Computed values

Al$_2$InN$_3$ (P$\bar{3}$m1, No. 164); optB88-vdW; m$_e$* 0.36 m₀